crystal; space group; case; experiment; method; remark; result
La3Pd4Cu4; Immm; -; -; OFR2; -; mean density of states in a window of roughly ±0.4 eV centred on E_F 0.447 states/eV per atom
Al5Sb3As2; C2; -; -; PBEsol; -; bulk modulus K 60 GPa
Li2AgAuSb4; P1; -; -; PBEsol; -; ΔE_f -0.15 eV/atom
CdSnSSe; Pmm2; -; -; rVV10; -; mean density of states in a window of roughly ±0.2 eV centred on E_F 0.236 states/eV per atom
Ca4Sn2S3O5; Pm; under biaxial strain of -1% in the (001) plane; -; SCAN+rVV10; -; calculated band gap 1.20 eV
orthorhombic CsPbBr3; -; -; -; DD-r²SCANH; -; calculated band gap 4.66 eV
MnB4; Immm; +2.4% (100) biaxial strain, out-of-plane dimension fixed; -; v2-sregTM; -; "mean density of states in a window of roughly ±0.2 eV centred on E_F 0.121 states/eV per atom; spin polarisation of the electronic states near the Fermi level -17.71 %; maximum spin magnetic moment on a single atom 0.634 μB"
Ti4CrN4; I4/m; -; -; HSE06; -; net spin moment 0.24 μB per atom
SnZnSe2; P3m1; -; -; r²SCAN+D3(BJ); -; V/N 27.3 A^3/atom
FeCo3Pt; P21/m; -; -; HISS; -; calculated band gap 0.00 eV
PtCo3Al; Imm2; -; -; EAM (force field); doubtful: it relaxed to a cell whose proportions differ from the given one's by over 8%; bulk modulus K 164 GPa
SrCu2GeS4; P3221; +4.5% [11-20] uniaxial strain; unstrained SrCu2GeS4 (trigonal): band gap 2.8 eV; HSEsol; -; calculated band gap 2.29 eV